TaV₄B₆ [Cmmm]
functional: r²SCAN
mean atomic volume: 9.1 Å^3/atom